First-principles data

deposition of MoSi2(s) from MoF5(g) and 13/4 SiH4(g), releasing 5/4 SiF4(g) and 13/2 H2(g); RPBE//rev-vdW-DF2 (remark: this method missed its lab check, putting depositions too far uphill); reaction energy without zero-point or thermal corrections: -6.52 eV; reaction Gibbs energy at 200 °C with all gaseous species at partial pressures of 1 bar: -8.03 eV; reaction Gibbs energy at 300 °C with all gaseous species at partial pressures of 1 bar: -8.31 eV; reaction Gibbs energy at 400 °C with all gaseous species at partial pressures of 1 bar: -8.60 eV
the reaction Ru(C6H6)(chd)(g) + 24 O3(g) → Ru(s) + 12 CO2(g) + 7 H2(g) + 24 O2(g), chd: 1,3-cyclohexadiene; optB88-vdW//rev-vdW-DF2 (remark: this method missed its lab check, putting depositions too far uphill); reaction energy without zero-point or thermal corrections: -81.24 eV; reaction Gibbs energy at 200 °C with all gaseous species at partial pressures of 1 bar: -93.82 eV; reaction Gibbs energy at 300 °C with all gaseous species at partial pressures of 1 bar: -96.28 eV; reaction Gibbs energy at 400 °C with all gaseous species at partial pressures of 1 bar: -98.71 eV
reaction Rh(Me-amd)(CO)2(g) → Rh(s) + CH3NCCH2(g) + HCN(g) + 2 CO(g) + 3/2 H2(g), Me-amd: N,N'-dimethylacetamidinate; optB88-vdW//rev-vdW-DF2 (remark: this method missed its lab check, putting depositions too far uphill); reaction energy without zero-point or thermal corrections: 4.54 eV; reaction Gibbs energy at 200 °C with all gaseous species at partial pressures of 1 bar: 0.91 eV; reaction Gibbs energy at 300 °C with all gaseous species at partial pressures of 1 bar: 0.28 eV; reaction Gibbs energy at 400 °C with all gaseous species at partial pressures of 1 bar: -0.36 eV
reaction 3 [MoF5]2(g) → Mo(s) + 5 MoF6(g); rev-vdW-DF2 (remark: this method missed its lab check, putting depositions too far uphill); reaction energy without zero-point or thermal corrections: -0.24 eV; reaction Gibbs energy at 200 °C with all gaseous species at partial pressures of 1 bar: -1.09 eV; reaction Gibbs energy at 300 °C with all gaseous species at partial pressures of 1 bar: -1.23 eV; reaction Gibbs energy at 400 °C with all gaseous species at partial pressures of 1 bar: -1.37 eV
reaction 7/3 AlH3(N(CH3)3)(g) + 1/3 [CuI]3(g) → CuAl2(s) + 1/3 AlI3(g) + 7/3 N(CH3)3(g) + 7/2 H2(g); rev-vdW-DF2 (remark: this method missed its lab check, putting depositions too far uphill); reaction energy without zero-point or thermal corrections: -1.25 eV; reaction Gibbs energy at 200 °C with all gaseous species at partial pressures of 1 bar: -3.31 eV; reaction Gibbs energy at 300 °C with all gaseous species at partial pressures of 1 bar: -3.71 eV; reaction Gibbs energy at 400 °C with all gaseous species at partial pressures of 1 bar: -4.12 eV
the reaction IrF6(g) + 3 CH3CH(CH3)OH(g) → Ir(s) + 3 CH3C(CH2)OH(g) + 6 HF(g); RPBE//rev-vdW-DF2 (remark: this method missed its lab check, putting depositions too far uphill); reaction energy without zero-point or thermal corrections: -2.58 eV; reaction Gibbs energy at 200 °C with all gaseous species at partial pressures of 1 bar: -6.38 eV; reaction Gibbs energy at 300 °C with all gaseous species at partial pressures of 1 bar: -7.10 eV; reaction Gibbs energy at 400 °C with all gaseous species at partial pressures of 1 bar: -7.83 eV
reaction 2 Al(CH3CH(CH2)CH3)3(g) + 1/2 [RhCl(PF3)2]2(g) → RhAl(s) + Al(CH3CH(CH2)CH3)2Cl(g) + 4 CH3C(CH2)CH3(g) + 2 PF3(g) + 2 H2(g); RPBE//rev-vdW-DF2 (remark: this method missed its lab check, putting depositions too far uphill); reaction energy without zero-point or thermal corrections: -0.57 eV; reaction Gibbs energy at 200 °C with all gaseous species at partial pressures of 1 bar: -6.00 eV; reaction Gibbs energy at 300 °C with all gaseous species at partial pressures of 1 bar: -6.98 eV; reaction Gibbs energy at 400 °C with all gaseous species at partial pressures of 1 bar: -7.96 eV
reaction Ti(C6H6)2(g) + 3 SiH3Cl(g) → TiSi2(s) + 2 C6H6(g) + SiHCl3(g) + 4 H2(g); r²SCAN+rVV10//rev-vdW-DF2 (remark: this method missed its lab check, putting depositions too far uphill); reaction energy without zero-point or thermal corrections: -1.98 eV; reaction Gibbs energy at 200 °C with all gaseous species at partial pressures of 1 bar: -3.54 eV; reaction Gibbs energy at 300 °C with all gaseous species at partial pressures of 1 bar: -3.84 eV; reaction Gibbs energy at 400 °C with all gaseous species at partial pressures of 1 bar: -4.15 eV